DFT results

| crystal | symmetry | functional | result | expt. |
|---|---|---|---|---|
| Zr7Rh3 | P63mc | r²SCAN | density 7.54 g/cm³; energy above competing phases 0 meV/atom; cohesive energy 6.15 eV/atom; states at Fermi level 0.95 per eV per atom | - |
| Nb6MoPd | R-3m, #166 | r2SCAN+rVV10 | density 9.26 g/cm³; energy above competing phases 66 meV/atom; cohesive energy 6.45 eV/atom; states at Fermi level 0.81 per eV per atom | - |
| LiBH4 | I-4, #82 | r²SCAN | density 0.72 g/cm³; energy above competing phases 24 meV/atom; cohesive energy 3.20 eV/atom | LiBH4 (Pnma): density 0.666 g/cm³ |
| hexagonal antiperovskite Ba3BiN | - | r2SCAN+rVV10 | density 6.30 g/cm³; energy above competing phases -159 meV/atom; cohesive energy 3.89 eV/atom | - |